r²SCAN+D3(BJ)-ATM predicts that the (11-20) facet of YGaGe (#156) (film thickness 6.2 Å) (remark: doubtful: the cell's symmetry or starting geometry may have kept it from a lower structure) has a density of states within about 0.2 eV of the Fermi level of 0.533 states/eV per atom.